GGA-PBEsol predicts that Ag4SSe4Si2Te (space group Pmc21) ((2+2) SL) (remark: doubtful: the gap is so narrow that the bands may be inverted) has an average electron effective mass of 0.10 mₑ.
HLE16 gives Mg3Cd3SeSTe4 (space group Cm) (1 + 1 superlattice) an average electron effective mass of 0.23 mₑ.
HSE gives AlInK2Sb2 (space group Cm) ((1+1) SL) an average electron effective mass of 0.19 mₑ.
GGA-PBEsol predicts that CsS2Sb (space group R3m) has an average electron effective mass of 0.22 mₑ.
optB86b-vdW predicts that AgAl2CuO4 (space group R-3m) ((1+1) SL) has an average electron effective mass of 0.74 mₑ.
r²SCAN predicts that N2ScY (space group P4/nmm) ((2+2) SL) (remark: doubtful) has an average electron effective mass of 0.23 mₑ.
r²SCAN predicts that wurtzite gallium arsenide (space group P63mc) has an average electron effective mass of 0.06 mₑ. As measured, GaAs (F-43m) has an electron mass of 0.0665 m_e (Gamma valley).
vdW-DF2 gives delafossite silver aluminate (space group R-3m) an average electron effective mass of 0.53 mₑ.
HSE gives AgAlBrGaS3 (space group Pm) ((2+2) SL) an average electron effective mass of 0.28 mₑ.
GGA-PBEsol gives wurtzite magnesium sulfide (space group P63mc) an average electron effective mass of 0.25 mₑ.
MS1 gives TiSiO4 (space group I41md) an average electron effective mass of 2.25 mₑ.
GGA-PBEsol predicts that Ca2O6SiZr (space group P4/mmm) ((1+1) SL) (remark: doubtful) has an average electron effective mass of 0.50 mₑ.
r²SCAN predicts that perovskite-type rubidium niobate (space group Amm2) has an average electron effective mass of 0.63 mₑ.
GGA-PBEsol gives Re2AlGaSi2 (space group P4mm) (1 + 1 superlattice) (remark: doubtful: the gap is so narrow that the bands may be inverted) an average electron effective mass of 0.50 mₑ.
GGA-PBEsol predicts that BaSSeSr2Te (space group P1) ((2+2) SL) (remark: doubtful) has an average electron effective mass of 0.39 mₑ.
BEEF-vdW gives ZnCdC2N4 (space group R-3m) (1 + 1 superlattice) an average electron effective mass of 0.64 mₑ.
HSE predicts that In2BrCl (space group Pmmm) (3 + 3 superlattice) (remark: doubtful: the result may have an error that comes from the set-up or the analysis) has an average electron effective mass of 0.30 mₑ.
mTASK predicts that BiCdHSr (space group P4/nmm) has an average electron effective mass of 0.19 mₑ.
revTPSS gives Cd4S2SeTe (space group I-4) an average electron effective mass of 0.09 mₑ.
HSE predicts that CaCl3Li (space group R3c) has an average electron effective mass of 0.43 mₑ.
PBEsol+D3 predicts that BrCl2Rb (space group R-3m) has an average electron effective mass of 0.94 mₑ.
AM05 gives PbMgSeTe (space group P63mc) an average electron effective mass of 0.33 mₑ.
WC predicts that AlGaMgSe4 (space group P222) ((1+1) SL) has an average electron effective mass of 0.18 mₑ.
HSE predicts that Sr2GaNbO6 (space group Fm-3m) has an average electron effective mass of 1.17 mₑ.